DFT results

When In6P5As (C222) is calculated with PET-OMat-S (machine-learned potential), the formation energy per atom is -0.23 eV per atom.